- triclinic PdTeBrCl in P-1, No. 2: r2SCAN+rVV10 layer electron affinity 5.51 eV, layer thickness between outermost nuclei 6.49 Å, layer spacing in the crystal 7.47 Å, shortest contact between layers 3.46 Å
- orthorhombic PuI2Br in Immm, No. 71: r2SCAN+rVV10 layer electron affinity 5.15 eV, layer net moment 5 μB per formula unit, layer thickness between outermost nuclei 4.33 Å, layer spacing in the crystal 6.46 Å, shortest contact between layers 4.23 Å